Calculated properties

compound; symmetry; case; method; remark; result
Si0.25Ge0.75(001)-(2×1) at the Si in-plane lattice parameter (ε = −3.0%), otherwise clean; -; reaction H* + H* → H2(g) (recombinative desorption) at neighbouring atoms of two dimers in one row (Si-H and Si-H), slab model with a 2.36 nm² lateral cell; r2SCAN+rVV10; "this method missed its lab check on barriers; a state with two lone dangling bonds may have a lower, spin-polarized form; one random arrangement of the alloy"; "activation barrier 1.97 eV; reverse barrier (from the adsorbed products) 0.28 eV"
molybdenum phosphide (MoP); P-6m2; freestanding (0001) thin film (t = 0.8 nm), thickness 5 atomic layers, two Mo-terminated surfaces, plus an ordered top-side F adlayer, areal density 5.5 at./nm²; RPBE on rescaled r2SCAN geometries; this method missed its lab check on elements' work functions; work function (mean of the top and bottom faces) 4.20 eV
methylated amorphous SiO2 (a model of SiOCH), with 2.8 Si-CH3 and 1.4 OH per nm², carrying the product of Ru(chd)(CO)3 → Ru(chd)(CO)2* + CO; -; H2 adsorbed, 1.45 nm² of surface per supercell; r2SCAN+rVV10; "one patch of a glass that a learned potential made; the slab may have a lower form"; "shortest distance from the molecule's H to the surface's H 2.54 Å; net Bader charge of the adsorbed molecule 0.00 e"
adsorbed W cluster of size n = 5 on Ru(0001); -; best structure from the search, no reaction with the substrate; DFT (PBEsol); the same calculation in r2SCAN+rVV10 missed its lab check; "binding energy per atom against isolated adatoms (positive if bound) 0.16 eV; energy to detach one atom as an isolated adatom 0.56 eV; energy per atom relative to the bulk metal 1.33 eV; binding energy per atom against free atoms (positive if bound) 7.81 eV; energy to split into adsorbed clusters of 3 and 2 atoms 0.93 eV"
180-degree domain wall lying in (010) in ferroelectric Pca21 HfO2; -; tetragonal distortion pattern preserved, polar layers offset by half a unit cell, strain perpendicular to the polar axis of 0% along a and -3% along b; LDA on r2SCAN+rVV10 geometries; not checked against measurements; "wall energy 501.4 mJ/m²; barrier for the whole wall to move one step (with oxygen staying in its cation tetrahedron) 140.2 mJ/m²"
bixbyite In2O3; Ia-3; B on O's site; hybrid DFT (HSE06); -; "highest stable charge 5 e; lowest stable charge 0.00 e"
amorphous Al2O3 with 7.2 OH per 100 Å² of surface; -; "reaction [C2H5O]* + MoCl5 → Cl* + [C2H5O]MoCl4 at a full inhibitor layer of ethanol (bound by EtOH + OH* → C2H5O* + H2O; 5.4 per nm²), 1.11 nm² of surface per supercell"; HSE06-D3(BJ)//r2SCAN+rVV10; "not checked against measurements; from a constrained structure, not a true saddle; one patch of a glass that a learned potential made; the slab has a lower form"; "transition-state energy (relative to the separated reactants) -0.65 eV; activation barrier (from the adsorbed state) 0.34 eV"
wurtzite Al0.75Sc0.25N with Zn on 8.33% of the cation sites and Si on 8.33% of the cation sites; -; stress-free, one quasi-random Al28Sc12Si4Zn4N48 cell, single domain; DFT (PBEsol); the same calculation in r2SCAN+rVV10 missed its lab check; "piezoelectric constant d33 16.2 pm/V; piezoelectric constant d31 -6.1 pm/V; piezoelectric constant d15 -3.4 pm/V; piezoelectric constant d33,f of a clamped film (along c) 9.65 pm/V"